Simulation summary

A neutral As atom on N's site in clean AlN(11-20) (1.07 nm² cell) was studied in r2SCAN+rVV10 (remark: charges from the smooth valence density), where its Bader charge of the As atom (in the top atomic layer) equals -2.00 e, its Bader charge of the As atom (in the second atomic layer) equals -2.17 e, its Bader charge of the As atom (in the third atomic layer) equals -2.22 e, its Bader charge of the As atom (in the fourth atomic layer) equals -2.21 e and its Bader charge of the As atom (in the fifth atomic layer) equals -2.22 e.